Simulation summary

At the r2SCAN+rVV10 level, HgIn4P4S (R3m) shows a formation energy from the elements of -0.34 eV per atom. According to r2SCAN+rVV10, AuInTe2 (C2/c) has a formation energy from the elements of -0.27 eV per atom. According to r2SCAN, Sr2OsH6 (Fm-3m) has a formation energy from the elements of -0.69 eV per atom. According to r2SCANh, chalcopyrite CdSiAs2 has a formation energy from the elements of -0.22 eV per atom. When it is measured, the formation enthalpy is -74.5 kJ/mol, or -0.193 eV/atom. At the HSE06 level, HfGe2O6 (P42/mnm) shows a formation energy from the elements of -2.25 eV per atom. At the HSE06 level, La5NiI5 (C2/m) shows a formation energy from the elements of -1.18 eV per atom. At the r2SCAN level, MnCu3 (Pm-3m) shows a formation energy from the elements of 0.01 eV per atom. According to r2SCAN, Ni3RuSi4 (Pm) has a formation energy from the elements of -0.53 eV per atom. At the r2SCAN level, Sn3GeO8 (P3221) shows a formation energy from the elements of -1.53 eV per atom. According to HSE06, lithium niobite (LiNbO2) has a formation energy from the elements of -2.49 eV per atom. At the r2SCAN level, Al23B50 (P-1) shows a formation energy from the elements of -0.07 eV per atom. At the r2SCAN level, Ta2NiAs (P21/m) shows a formation energy from the elements of -0.46 eV per atom. According to HSE06, Zn3Se2S (Cc) has a formation energy from the elements of -0.90 eV per atom. According to LDA, LaSbTe (P4/nmm) has a formation energy from the elements of -1.30 eV per atom. According to r2SCAN+U, CuSnF6 (P-1) has a formation energy from the elements of -2.39 eV per atom. According to HSE06, SrLaMgTaO6 (Pc) has a formation energy from the elements of -3.22 eV per atom.